Simulation summary

Within r²SCAN, tetragonal Mn2MoTi3 (space group No. 123) is found to have a mean atomic volume of 15 Å³/atom.
Within r²SCAN+rVV10, Sr4SiAs4 (space group P-43n) is found to have an enthalpy of formation of -1.2 eV/atom.
tetragonal AgMg2Ge (space group No. 123) was studied in r²SCAN, where its enthalpy of formation equals -0.1 eV/atom.
Within HSE, trigonal NiMgCs2Cl6 (space group No. 164) is found to have a calculated E_gap of 4.5 eV.
Within r²SCAN, monoclinic InSc2Na3O6 (space group No. 12) is found to have a per-atom electron population of the occupied O(2p) states of 5.1 and a normalized first moment of the occupied O 2p projected density of states about the VBM of -1.40 eV.
Within r²SCAN, tetragonal Cu3PdLa2P4 (space group No. 115) is found to have a shear modulus of 41.0 GPa, a tensile modulus of 110 GPa, a Poisson's ratio ν of 0.34, a volumetric mass density of 6.81 g/cm3, a bulk modulus of 117 GPa and a universal anisotropy factor A_U of 0.63.
PbP2O6 (space group P21/c) was studied in r²SCAN, where its conduction-band effective mass along b equals 0.82 m_0, its m_e* (⊥ bc) equals 1.0 m_0 and its electron effective mass m_e* along the c direction equals 1.5 m_0.
Within r²SCAN, monoclinic Mo2SbS2 (space group No. 11) is found to have a stiffness coefficient c46 of 8.2 GPa.
Within r²SCAN, hexagonal In3CoHo8 (space group No. 186) is found to have a bulk modulus K of 57 GPa.
Within r²SCAN, triclinic Zn2Cu3Ni2 (space group No. 2) is found to have a per-atom electron population of the occupied Ni(3d) states of 9.0, a barycentre of the filled part of the Ni 3d band referenced to the Fermi energy of -1.59 eV, a per-atom electron population of the occupied Cu(3d) states of 9.8, a barycentre of the filled part of the Cu 3d band referenced to the Fermi energy of -3.24 eV, a per-atom electron population of the occupied Zn(3d) states of 10 and a barycentre of the filled part of the Zn 3d band referenced to the Fermi energy of -7.67 eV.
Within r²SCAN, monoclinic OsCuNaO5 (space group No. 15) is found to have a calculated E_gap of 0.0 eV.
Within r²SCAN, tetragonal Au2IrSc3 (space group No. 123) is found to have an interband ε_2 at 3 eV of 6.7 and an interband ε_2 at 5 eV of 9.9.